Calculated properties

GdCu8Cd3Ge4AsTe4Se11 (space group Pm, no. 6) was studied in r2SCAN+rVV10, where its formation energy from the elements equals -0.39 eV per atom.
Within r²SCAN, the (001) surface of LaOI (space group P4/nmm) is found to have an E_vac − E_VBM of 6.84 eV.
the strontium palladium silicide Sr2Pd6Si (space group R-3m, no. 166) was studied in r²SCAN, where its mass per unit volume equals 8.37 g/cm^3, its E_compound − E_competing phases equals -13 meV per atom, its atomization energy per atom equals 4.36 eV per atom and its D(EF) equals 0.23 per eV per atom.
ReOs2Ir intermetallic (space group Cmcm, no. 63) was studied in r²SCAN, where its formation energy from the elements equals -0.17 eV per atom.
Within HSE06, as a correction to r2SCAN+rVV10, the (101) surface of ordered AgIn0.5Ga0.5Te2 (space group I-4, no. 82) is found to have a HSE06 ionization potential of 5.37 eV and an EA (HSE06, most stable surface) of 4.10 eV.
The (001) surface of TiTaAl2 intermetallic (space group Pmmn, no. 59) was studied in r²SCAN, where its electron work function equals 4.88 eV.
Within RPBE, the (11-20) surface of scandium vanadium telluride ScV2Te3 (space group P6_322, no. 182) (slab: large) is found to have a RPBE-calculated hydrogen adsorption energy ΔE_H* of -0.73 eV.
Within r²SCAN, the (02-21) surface of Ti3Co4Ga intermetallic (space group R-3m, no. 166) is found to have a specific surface energy of 2.69 J/m^2.
In4GeTe4 (space group Pa-3, no. 205) was studied in r2SCAN+rVV10, where its weighted surface energy γ̄ (Wulff shape) equals 0.51 J/m^2, its percentage area of the main crystallographic form in the equilibrium habit equals 31 %, its particle flatness (Wulff model) equals 1, its elongation of the equilibrium morphology equals 1, its equilibrium morphology sphericity equals 0.97 and its formation energy of a 5 nm nanoparticle equals -0.211 eV per atom.
Within r2SCAN+rVV10, MgCdZnS3 (space group Cc) is found to have a formation energy from the elements of -1.14 eV per atom.
the nickel oxide Ni8O7 (space group Pmmm, no. 47) was studied in r²SCAN, where its net magnetization equals 0.00 μ_B/atom.
Within r²SCAN, Zn4P2BrCl (space group I-42m) (face: (0 0 1)) is found to have a weighted surface energy γ̄ (Wulff shape) of 0.44 J/m^2, a percentage area of the main crystallographic form in the equilibrium habit of 36 %, a particle flatness (Wulff model) of 1.7, an elongation of the equilibrium morphology of 1, an equilibrium morphology sphericity of 0.90 and a formation energy of a 5 nm nanoparticle of -0.532 eV per atom.